Pt7Pb (Fm-3m), +1% biaxial strain in the (110) plane
functional: GGA-PBEsol
V/N: 16.0 A^3/atom

Ag5Au2SnSb (Imm2)
functional: OFR2
V/N: 19.4 A^3/atom

zirconium iron germanide (Zr4Fe7Ge6) (Im-3m, cubic), under biaxial strain of +1.5% in the (001) plane
functional: GGA-PBEsol
remark: doubtful
V/N: 14.4 A^3/atom

FeSi5 (I4/mcm), -2% biaxial strain in the (001) plane
functional: MS-PBEl
V/N: 12.6 A^3/atom

hafnium telluride (HfTe) (P-6m2, hexagonal)
functional: GGA-PBEsol
V/N: 22.7 A^3/atom

γ′-tetracobalt nitride
functional: r²SCAN
V/N: 10.2 A^3/atom

Ti-Co-Al compound Ti3Co3Al2 (R32, rhombohedral)
functional: GGA-PBEsol
V/N: 13.2 A^3/atom

ordered Ta0.5Nb0.5C (P-3m1, trigonal), pressurized to 8 GPa
functional: GGA-PBEsol
V/N: 12.5 A^3/atom